Computed values

Crystal & Space group & Functional & Bulk modulus B [GPa] \\
\hline
CuYCaSi & F$\bar{4}$3m, no. 216 & DFT-PBEsol & 67 \\
Mg$_4$GeSiO$_8$ & P3m1, no. 156 & PET-OMAD-S+D3(BJ) (machine-learned potential) & 125 \\
chalcopyrite lithium selenogallate & - & HISS+SOC & 42 \\
BaBr$_{6}$Ir & R$\bar{3}$m, #166 & DFT (LDA) & 48 \\
nickel trialuminide (NiAl$_3$) & Pmmm, no. 47 & DFT-r2SCAN & 126 \\
Nb$_2$AlScO$_8$ & P2, no. 3 & DFT-r2SCAN & 204 \\
GaMo$_6$Ge & Pm$\bar{3}$, no. 200 & PET-OMAD-S (machine-learned potential) & 232 \\
AlPtNiTi & F$\bar{4}$3m, no. 216 & DFT-PBEsol & 193 \\
BeMg3Se4 & I-42m & DFT-PBEsol & 54 \\
SiGe$_3$S$_4$Se$_4$ & Imm2, no. 44 & HSE06+D3(BJ) & 21 \\
Sr2PtZn & R3m & DFT-PBEsol & 27 \\
TiW$_4$Ta$_2$ & R$\bar{3}$m, no. 166 & DFT-PBEsol & 254 \\
VLuYAsO$_8$ & I$\bar{4}$m2, no. 119 & SevenNet-l3i5 (machine-learned potential) & 129 \\
Cd$_2$YLa & Fm$\bar{3}$m, no. 225 & DFT-PBEsol & 55 \\
Cu$_2$ScCaSi$_2$ & P$\bar{3}$m1, no. 164 & DFT-PBEsol & 84 \\
W$_2$VTiN$_2$ & Imm2, no. 44 & PET-OMAD-S (machine-learned potential) & 263 \\
HfNbCr4 & F-43m & DFT-PBEsol & 226 \\
Al$_3$GaN$_3$As & Pm, no. 6 & DFT-PBEsol & 134 \\
AgLaMgSiGe & C222$_1$, no. 20 & SevenNet-0 (machine-learned potential) & 73 \\
L12 TiZn3 & Pm-3m & DFT (LDA) & 126 \\
AlPtSr$_2$ & R3m, no. 160 & MACE-MPA-0 (machine-learned potential) & 24 \\
Mg$_4$CsSb$_3$ & P4/mmm, no. 123 & MACE-MPA-0 (machine-learned potential) & 25 \\
SrCa2Al & P4/mmm & HSE12s & 20 \\
Zn$_2$CdMgO$_4$ & Pmm2, no. 25 & DFT-PBEsol & 126 \\
AgCuSe$_4$O$_{10}$ & P$\bar{1}$, no. 2 & SevenNet-0+D3(BJ) (machine-learned potential) & 16 \\
InHgAsSe & R3m, no. 160 & DFT-r2SCAN & 53 \\
NbMoCu2Al4 & P-4m2 & PET-OMat-S (machine-learned potential) & 135 \\
Cd$_2$MgS$_2$Se & I$\bar{4}$m2, no. 119 & DFT-PBEsol & 57 \\
Au$_2$RhSc & P4/mmm, no. 123 & AM05 & 178 \\
Al$_2$NiCo & Cm, no. 8 & MACE-MPA-0 (machine-learned potential) & 157 \\
Hf2Co3Al & R-3m & PET-OMat-S (machine-learned potential) & 166 \\
CsRbK2Se2 & P4mm & DFT (LDA) & 22 \\